Simulation summary

According to r2SCAN+rVV10, rock-salt MgO with 1 Sc for Mg and 1 Li for Mg in 16 formula units (lowest arrangement found, stress-free, space group I4/mmm) (remark: not checked against measurements) has a share of O in the valence band edge of 0.98, a share of O in the conduction band edge of 0.50 and a share of Mg in the conduction band edge of 0.47. According to r2SCAN+rVV10, an anatase TiO₂ supercell of 16 formula units with 2 La and 1 W substituting for Ti (lowest arrangement found, stress-free, space group P1) (remark: not checked against measurements) has a share of O in the valence band edge of 0.94, a share of Ti in the valence band edge of 0.05, a share of Ti in the conduction band edge of 0.91 and a share of O in the conduction band edge of 0.05. At the r2SCAN+rVV10 level, perovskite BaTiO₃ with 6 Ba replaced by La and 6 Ti by Al in a supercell of 8 formula units (one quasi-random cell, stress-free, space group Ama2) (remark: not checked against measurements) shows a share of O in the valence band edge of 0.96, a share of Ti in the conduction band edge of 0.84 and a share of O in the conduction band edge of 0.12. According to r2SCAN+rVV10, (Zr_Mg)_1(Li_Mg)_2 in rock-salt MgO, 16-f.u. cell (lowest arrangement found, stress-free, space group Cm) (remark: not checked against measurements) has a share of O in the valence band edge of 0.97, a share of Zr in the conduction band edge of 0.77 and a share of O in the conduction band edge of 0.22. According to r2SCAN+rVV10, RP Ca₄Hf₃O₁₀ ((001) film at +2% biaxial strain, space group P21/c) (remark: not checked against measurements; the Ruddlesden-Popper cell can't hold tilts that may lower it) has a share of O in the valence band edge of 0.94, a share of Hf in the conduction band edge of 0.76, a share of Ca in the conduction band edge of 0.17 and a share of O in the conduction band edge of 0.07.